palladium nickel silicide (PdNiSi2) [P2_1/m, no. 11], +3% biaxial strain in the (001) plane by DFT-PBE → lattice parameter along the a axis 5.582 Å, lattice parameter b 3.516 Å, lattice parameter c 5.731 Å, mass per unit volume 6.534 g cm⁻³, mean nearest-neighbour distance 2.358 Å, minimum first-shell coordination distance d_min of Pd 2.455 Å
zirconium titanium oxide (ZrTi3O8) [Cmmm, no. 65] by DFT-PBEsol (remark: doubtful: it includes the strain energy of another functional's geometry) → heat of formation -3.16 eV/atom
Ti2SiGe3 [C222, no. 21] by MACE-MPA-0 (machine-learned potential) → heat of formation -0.44 eV/atom
Sn2Ge3Si3 [P3m1, no. 156], at 2 GPa by PET-OMAD-S (machine-learned potential) (remark: without LO-TO splitting) → ω_max(Γ) 448 cm⁻¹
delta-GaSe, +1.2% biaxial strain in the (0001) plane by PBE+D3(BJ) → out-of-plane strain normal to (0001) -0.698 %
Ba3In2O3Se3 [Imm2, no. 44] by DFT (r2SCAN) → conduction-band effective mass 0.41 m₀
In5AlN6 [R3], -3.6% biaxial strain in the (0001) plane by HSE06@PBE → calculated direct band gap 1.058 eV
aluminum indium nitride (AlInN2) [P-4m2, no. 115] by PET-OMat-S+D3(BJ) (machine-learned potential) → mean atomic volume 12.8 Å³ per atom